Within HSE06, monoclinic K2Hg3F8 in C2/m is found to have a computed least direct gap of 3.85 eV, a computed band gap with spin-orbit coupling of 3.66 eV and a computed least direct gap with spin-orbit coupling of 3.73 eV. tetragonal Ce(IO3)4 in P42/n was studied in HSE06, where its computed least direct gap equals 3.13 eV, its computed band gap with spin-orbit coupling equals 3.00 eV and its computed least direct gap with spin-orbit coupling equals 3.00 eV. Within HSE06, triclinic C6H11N3O6 in P-1 is found to have a computed least direct gap of 4.59 eV and a computed band gap with spin-orbit coupling of 4.50 eV. tetragonal MgBeTe2 in I-42d was studied in GW (G0W0 from r2SCAN), where its computed least direct gap equals 3.53 eV, its quasiparticle weight at valence top equals 0.79, its quasiparticle weight at conduction bottom equals 0.81, its computed band gap with spin-orbit coupling equals 3.28 eV and its computed least direct gap with spin-orbit coupling equals 3.28 eV. Within HSE06, K7O2Br3 in I4/mmm is found to have a computed least direct gap of 2.20 eV and a computed band gap with spin-orbit coupling of 2.20 eV. Within HSE06, rhombohedral Ra2SrV2O8 in R3m is found to have a computed least direct gap of 5.36 eV, a computed band gap with spin-orbit coupling of 5.29 eV and a computed least direct gap with spin-orbit coupling of 5.33 eV. triclinic UTe4Br5 in P-1 was studied in r2SCAN+rVV10, where its computed least direct gap equals 1.00 eV and its computed band gap with spin-orbit coupling equals 0.83 eV. monoclinic EuLuAuTe3 in P21/m was studied in HSE06, where its computed least direct gap equals 0.44 eV. monoclinic YInI4 in C2/m was studied in HSE06, where its computed least direct gap equals 2.07 eV, its computed band gap with spin-orbit coupling equals 1.78 eV and its computed least direct gap with spin-orbit coupling equals 1.99 eV. CdAs2 in P41212 was studied in r2SCAN+rVV10, where its computed least direct gap equals 1.14 eV. Within HSE06, C10H12Cl4CoN2 in P-1 is found to have a computed least direct gap of 3.68 eV. Within HSE06, PbCuAs2O7 in P21/c is found to have a computed least direct gap of 3.94 eV and a computed band gap with spin-orbit coupling of 3.89 eV. monoclinic Li3Sc(BO3)2 in P21/c was studied in GW (G0W0 from r2SCAN), where its computed least direct gap equals 8.45 eV, its quasiparticle weight at valence top equals 0.79 and its quasiparticle weight at conduction bottom equals 0.80. orthorhombic AcCuTh2N4 in Cmcm was studied in HSE06, where its computed least direct gap equals 1.83 eV, its computed band gap with spin-orbit coupling equals 1.52 eV and its computed least direct gap with spin-orbit coupling equals 1.82 eV. orthoferrite TbFeO3 was studied in HSE06 (remark: 4f levels left out), where its computed least direct gap equals 3.64 eV. Within r2SCAN+rVV10, Rb2NaBP2 in C2/m is found to have a computed least direct gap of 2.25 eV. Within HSE06, Rb2VTe3 in P-1 is found to have a computed least direct gap of 1.56 eV and a computed band gap with spin-orbit coupling of 1.52 eV. Sn2SF2 in C2/m was studied in r2SCAN+rVV10, where its computed least direct gap equals 1.90 eV and its computed band gap with spin-orbit coupling equals 1.67 eV. Within r2SCAN+rVV10, triclinic C16H13NO7Zn in P-1 is found to have a computed least direct gap of 2.93 eV. Within r2SCAN+rVV10, monoclinic C14H10Ag2N2O9 in C2/c is found to have a computed least direct gap of 2.17 eV. Within HSE06, rhombohedral Li2PbVCl6 in R3 is found to have a computed least direct gap of 3.81 eV and a computed band gap with spin-orbit coupling of 3.12 eV. monoclinic Cs2Hg2ThI6 in C2/m was studied in r2SCAN+rVV10, where its computed least direct gap equals 2.78 eV and its computed band gap with spin-orbit coupling equals 2.52 eV. Within HSE06, Cs2Mo2O7 in C2/m is found to have a computed least direct gap of 5.25 eV and a computed band gap with spin-orbit coupling of 5.15 eV. Within HSE06, tetragonal In2GeSe in I-42d is found to have a computed least direct gap of 0.49 eV, a computed band gap with spin-orbit coupling of 0.39 eV and a computed least direct gap with spin-orbit coupling of 0.39 eV.